DFT results

formula  system  theory  remark  average site energy over all O sites, referenced to the lowest-energy configuration found, q = +2, local relaxation only [eV]  standard deviation of the energy over all oxygen sites, charge +2, each only locally relaxed [eV]
an O vacancy in amorphous InGaZnO4 of low density (5.24 g/cm³)  168-atom sample no. 6  r²SCAN  a learned potential made the glass; not checked against measurements  1.57  0.69